With r2SCAN, we obtain for Ca₅Au₄ in P2₁/c a magnetic moment of 0.00 Bohr magnetons per atom.
Calculations on SiAs₂ in I4̄ with r²SCAN+rVV10 yield a magnetic moment of 0.00 Bohr magnetons per atom.
Calculations on Li₃LuO₃ in C2/c with HSEsol yield a magnetic moment of 0.00 Bohr magnetons per atom.
With r²SCAN+U, we obtain for FePdSn₂O₆ in Cmmm a magnetic moment of 0.00 Bohr magnetons per atom.